{"compound": "gallium arsenide (GaAs)", "space_group": "F4̄3m, No. 216", "system": "Sn substituting for Ga at the (111) coherent twin boundary, a rotation twin, charge +1", "method": "HSE06 on r2SCAN geometries (VASP)", "remark": "not checked against measurements; uncertain by about 0.005 eV from the potential step across the fault", "segregation energy (on the site nearest the fault plane, negative if bound, from the side of the polar fault on which the guest's energy is lower) [eV]": -0.023}
{"compound": "amorphous In-Ga-Zn oxide (In:Ga:Zn = 1:3:2)", "system": "Ga atom (bonded to 4 O and 1 H; to 4 O without the defect; 1.83 Å from the defect) at an O vacancy holding one H (charge +1; as H on metal; the missing O was bonded to 1 In, 1 Ga and 2 Zn; nearest metals Ga at 1.8 Å, Zn at 1.9 Å, In at 2.4 Å, Zn at 2.6 Å and Ga at 3.6 Å)", "method": "LAK on r2SCAN geometries", "remark": "such values missed their lab check; a learned potential made the glass", "quadrupole coupling C_Q of ⁷¹Ga [MHz]": 14.9}
{"compound": "Ga on Te's site in free-standing monolayer 2H-MoTe2", "method": "rev-vdW-DF2", "remark": "a lower bound, as the guest's own compounds aren't counted; not checked against measurements", "formation energy when neutral (Mo-rich, with Ga from solid Ga) [eV]": 1.68, "formation energy when neutral (Te-rich, with Ga from solid Ga) [eV]": 1.95}
{"compound": "HF-assisted hydrolysis of the Si–O bond in the SiO₂ cluster model Si(OSiH₃)F₂-OSiH₃ in aqueous solution", "system": "3 further explicit waters, etchant at 1 mol/L, associative path", "method": "PBE0-D3(BJ)/SMD//B3LYP-D4", "remark": "this method missed its lab check; the change with temperature is unreliable", "log10 of the Eyring rate per bond in s⁻¹ (80 °C, 1 mol/L of etchant)": 1.9}
{"compound": "diamond-cubic germanium", "space_group": "Fd3̄m, No. 227", "system": "tantalum in an interstitial position", "method": "hybrid DFT (HSE06)", "remark": "an unsure finite-size correction; a lower state may be missing; a charge may not be stable; this method missed its lab check on levels", "zero phonon line (electron capture at charge +2) [eV]": 0.56, "relaxation energy (electron capture at charge +2) [eV]": 0.08, "mean phonon energy (electron capture at charge +2) [meV]": 20, "lower bound on the Huang Rhys factor (electron capture at charge +2)": 3.7, "classical barrier to nonradiative capture (electron capture at charge +2) [eV]": 0.77, "emission peak if radiative (electron capture at charge +2) [eV]": 0.48}
{"compound": "Si(111):H with one H per top Si", "system": "etch step (*Si)SiH2(OH) + HF(g) + H2O(g) → *SiH + H2O(g) + SiH2F(OH)(g) (HF breaking the last Si-Si back bond, with H2O as the proton's relay), 1.15 nm² cell", "method": "RPBE//r2SCAN+rVV10", "remark": "r2SCAN+rVV10 missed its lab check on barriers", "activation barrier (from the adsorbed state) [eV]": 1.44, "transition-state energy (relative to the separated reactants) [eV]": 1.00, "reverse barrier (from the adsorbed products) [eV]": 2.25}
{"compound": "tetragonal (P42/nmc) Hf0.5Zr0.5O2 with Sr on 6.25% of the cation sites and compensating vacancies on 3.12% of the O sites", "system": "clamped to the polar phase's (111) plane at +2% biaxial strain, in its own lowest orientation, one quasi-random Hf15Zr15Sr2O62 cell", "method": "DFT (r2SCAN)", "remark": "not checked against measurements; the tetragonal cell is distorted, and is tetragonal only on average", "mean optical permittivity": 4.77}
{"compound": "titanium impurity at the (101̄2)[12̄10] symmetric tilt boundary in hexagonal close-packed ruthenium", "system": "one solute atom per 0.69 nm²", "method": "DFT (PBEsol)", "remark": "only its sign in r2SCAN was checked against measurements", "Rice-Wang change in the work of separation per solute atom (negative if embrittling) (solute left where the cleavage finds it) [eV]": -0.07}
{"compound": "the gas-phase ion-pair formation e⁻ + MoCpCl(CO)2 → MoCpCl(CO)⁻ + CO⁺ + e⁻", "method": "PBE0-D3(BJ)//ωB97X-D3(BJ)", "remark": "not checked against measurements; a ground state's spin is unsure", "thermochemical threshold energy at 0 K [eV]": 14.12}
{"compound": "the gas-phase dissociative ionization e⁻ + MgH(OMe) → Mg(OMe)⁺ + H + 2 e⁻", "method": "B2GP-PLYP-D3(BJ)//ωB97X-D3(BJ)", "remark": "not checked against measurements", "thermochemical threshold energy at 0 K [eV]": 10.25}
{"compound": "zinc blende aluminum phosphide", "space_group": "F4̄3m, No. 216", "system": "substitutional tantalum impurity at the aluminum site", "method": "DFT (r2SCAN)", "distance from the Ta atom to its nearest neighbour, P (charge +1) [Å]": 2.43, "displacement of the Ta atom from the lattice site (charge +1) [Å]": 0.05, "distance from the Ta atom to its nearest neighbour, P (charge 0) [Å]": 2.44, "displacement of the Ta atom from the lattice site (charge 0) [Å]": 0.02}
{"compound": "polycrystalline CsCl-type IrAl line with an insulating liner 1 nm thick", "system": "trench twice as deep as wide, 295 K, diffuse walls, grain length three times the conductor's width", "method": "PBEsol + a Boltzmann-Landauer line model", "remark": "not checked against measurements; some of the line model's inputs missed their lab checks; the grain boundaries' resistance may not be converged", "resistance per length (12 nm wide trench) [Ω/μm]": 2050}
{"compound": "the product complex of the gas-phase ligand exchange In(CH3)3 + Zn(C2H5)2 → In(C2H5)(CH3)2 + Zn(C2H5)(CH3)", "system": "singlet", "method": "PBE0-D3(BJ)//ωB97X-D3(BJ)", "remark": "not checked against measurements", "enthalpy at 298 K relative to the separated reactants [kJ/mol]": -29.7}
{"compound": "Pt_3 cluster on the clean TaC(100) surface", "system": "unreacted with the surface", "method": "r2SCAN+rVV10", "remark": "this method missed its lab check", "energy of the heaped or upright form less the flat-lying form [eV]": 0.52}
{"compound": "Zn-Hf co-doped wurtzite AlN with 8.33% Zn and 8.33% Hf on the cation sites", "system": "stress-free, one quasi-random Al40Zn4Hf4N48 cell", "method": "DFT (r2SCAN)", "remark": "the same calculation in r2SCAN+rVV10 missed its lab check", "electromechanical coupling kt² [%]": 8.1}
{"compound": "gaseous Cu(mmp)2", "system": "mmp: 1-methoxy-2-methyl-2-propoxo", "method": "PBE0-D3(BJ)", "dipole moment [D]": 0.80, "HOMO energy [eV]": -6.10, "calculated HOMO-LUMO gap [eV]": 4.46, "zero-point energy [kJ/mol]": 836.9, "standard entropy at 298 K [J/(mol K)]": 578, "harmonic wavenumber of the strongest infrared band [cm-1]": 1001}
{"compound": "a-InGaZnO (In:Ga:Zn = 2:1:2)", "system": "O atom (neighbours Ga at 2.00 Å (which has 5 O), In at 2.15 Å (4 O), In at 2.28 Å (6 O), In at 2.41 Å (6 O); 3.18 Å from the defect) at an O vacancy (charge +1; the missing O was bonded to 2 In and 1 Ga; nearest metals In at 1.7 Å, In at 2.1 Å, Ga at 2.1 Å, Ga at 3.2 Å and Zn at 3.4 Å)", "method": "HSE06 on r2SCAN geometries", "remark": "a learned potential made the glass; it may ionize in a larger cell; this form is never the stable one in HSE06", "net s spin on the atom (in its PAW sphere) [electrons]": 0.007, "net p spin on the atom (in its PAW sphere) [electrons]": 0.061}
{"compound": "I-transfer step from adsorbed RhI₂ to the Rh(111) surface, RhI₂* → RhI* + I*", "method": "r2SCAN+rVV10//rev-vdW-DF2", "remark": "the same calculation in rev-vdW-DF2 missed its lab check; the saddle has no imaginary mode on a rigid slab; the slab's lower magnetic state isn't used", "activation barrier from the adsorbed reactant [eV]": 0.38}
{"compound": "atomic H adsorbed on Si0.5Ge0.5(100)-(2×1), with one Cl on each dimer atom", "system": "coverage 0.82 per nm²", "method": "rev-vdW-DF2//r2SCAN+rVV10", "remark": "not checked against measurements; one random arrangement of the alloy; a bond of the surface opens", "adsorption energy (negative if bound) [eV]": -1.63, "adsorption energy (against half a free H2 molecule) [eV]": 0.80}
{"compound": "interstitial C near the interface of SiO2 on the polar faces of 4H-SiC", "system": "1.0 Å into the amorphous SiO2 from interface 1, the Si face, (0001), of 4H-SiC against SiO2, bonded to 1 H + 1 O + 1 Si at charge +2, bonded to 1 O + 3 Si at charge -2", "method": "hybrid DFT (HSE06)", "remark": "one site in one model; one charge is only metastable; includes a wider rearrangement of the stack; the defect moves or rebonds away from this site; this method missed its lab check", "transition level above valence band of 4H-SiC (0/-1) [eV]": 4.25, "transition level below conduction band of 4H-SiC (0/-1) [eV]": -1.12, "transition level above valence band of amorphous SiO2 (0/-1) [eV]": 6.48, "transition level below conduction band of amorphous SiO2 (0/-1) [eV]": 1.00}
{"compound": "single Mo adatom on substrate-free graphene with a Stone-Wales defect", "system": "at the transition state for passing through", "method": "r2SCAN+rVV10", "distance from the sheet's mid-plane [Å]": 0.87, "Bader charge of Mo [e]": 1.43, "Hirshfeld moment of Mo [μB]": 0.15, "net spin moment [μB]": 0, "shortest Mo-C distance [Å]": 1.97, "deformation energy of the sheet [eV]": 9.57}
{"compound": "one Ca atom on suspended single-layer 1H-NbS₂ with two vertically aligned S vacancies, one per face", "method": "r2SCAN+rVV10 on rev-vdW-DF2 geometries", "remark": "this method missed its lab check; noisy, as this method makes the sheet falsely magnetic; a lower state that displaces an atom of the sheet isn't counted", "binding energy (at its deepest site, against the free atom, positive if bound) [eV]": 4.96, "energy relative to an adatom on the pristine sheet (at its deepest site) [eV]": 0.37}
{"compound": "pristine Mo(110)", "system": "reaction MoCl5 → MoCl4* + Cl* at a full inhibitor layer of acetic acid (bound by AcOH → C2H3O* + O* + ½ H2; 3.9 per nm²), 1.54 nm² cell, gas at 10 Pa", "method": "transition-state theory on rev-vdW-DF2//r2SCAN+rVV10", "remark": "not checked against measurements; from a constrained structure, not a true saddle; with estimated vibrations", "log10 of the reverse rate constant in s⁻¹ (400 °C)": 7.3, "log10 of the reaction probability per collision (400 °C)": -0.1}
{"compound": "IGZO (InGaZnO₄)", "space_group": "P2/m, No. 10", "system": "zinc antisite on the indium site, with its cations ordered, in its lowest form at each charge", "method": "DD-r2SCAN", "remark": "the supercell may bias an open shell's anisotropy; not checked against measurements", "slope of the formation energy with tensile biaxial strain in the (001) plane (charge +1, Fermi level at the valence band top) [meV/%]": 92, "slope of the formation energy with tensile strain under uniaxial stress along [100] (charge +1, Fermi level at the valence band top) [meV/%]": 47}